DFT results

Formula, Space group, Method, Result
YFeSb2, "P4/nmm, no. 129", r²SCAN, average net Bader charge per Y atom 1.66 e; average net Bader charge per Fe atom 0.24 e; average net Bader charge per Sb atom -0.95 e
NbRuPd, "Cmcm, no. 63", r²SCAN, bare Drude plasma energy 4.42 eV; minimum unscreened ħω_p over polarizations 2.64 eV; position of the lowest plasmon resonance 11.02 eV; solar absorptance of an opaque sample 39 %; light transmittance τv of a 10 nm layer 10 %; width of the hyperbolic region 0.00 eV